Calculated properties

PBEsol+DMFT run on TiSiSb [P4/nmm], (100) surface, 5.4 Å film finished: largest lasting moment of a d shell in the paramagnet = 0.293 μB, largest instantaneous moment of a d shell = 1.687 μB, mass enhancement of the quasiparticles = 1.186
DFT-HSE06 run on Cs4Ag2PAs [Amm2] finished: volume = 37 Å³ per atom
DFT-PBEsol run on magnesium zinc selenide MgZnSe2 [P3m1], V_Zn× defect (site 3 of 3), calculated in a cell of 36 atoms (remark: doubtful: the moment doesn't fit the electron count, so bands are partly filled on this k-mesh) finished: net spin moment of the cell = 0.981 μB, largest spin moment on one atom = 0.125 μB
DFT-r2SCAN run on cesium copper antimonide Cs5CuSb2 [R-3m], (11-20) facet, t_film = 12.7 Å finished: ionization potential = 2.0 eV